Calculated properties

Formula & Case & Functional & Remark & Log10 of the uptake rate on Cu(111) over that on SiO2 (150 °C) & Log10 of the uptake rate on Cu(111) over that on SiO2 (250 °C) \\
\hline
clean Cu(111) vs. amorphous SiO$_2$ with 4.1 OH/nm² & initial uptake of pentakis(dimethylamido)tantalum after the inhibitor acetic acid (100 Pa; a layer with a one-molecule gap in each cell wherever it stays), precursor pressure at the surface 10 Pa & transition-state theory on r2SCAN+rVV10 (no better than guessing on published processes) & this method missed its lab check on sticking probabilities; first steps on ideal surfaces, not a film's selectivity; one patch of a glass that a learned potential made; the slab has a lower form; this approach missed its lab check on selectivity; uptake on Cu(111) is rough; uptake on SiO2 is rough & -12.6 & -9.7 \\